DFT results

- ordered BiBr0.5Cl2.5 in P1: PBE calculated density 3.38 g/cm³, E_hull (compound itself excluded from the hull) 38 meV/atom, cohesive energy 2.66 eV/atom
- RbMn2SbTe in I4mm: r2SCAN+rVV10 calculated density 4.98 g/cm³, E_hull (compound itself excluded from the hull) -12 meV/atom, cohesive energy 3.26 eV/atom
- CsAgCl4 in C2/c: PBE calculated density 2.99 g/cm³, E_hull (compound itself excluded from the hull) 2 meV/atom, cohesive energy 2.44 eV/atom
- Rb2Zn3Te4 in Ibam: r2SCAN+rVV10 calculated density 5.03 g/cm³, cohesive energy 2.68 eV/atom